Computed values

With MACE-MPA-0 (machine-learned potential), we obtain for NaBa₂O₆I (space group Fm3̄m) an E_form of -1.97 eV atom⁻¹.